DFT results

FeCoP in Pnma, (210) surface
functional: DFT-r2SCAN
work function φ: 4.8 eV

Ti4MnAl3 in P4/mmm, (2 1 0) slab
functional: DFT-PBEsol
E_surf: 2.1 J m⁻²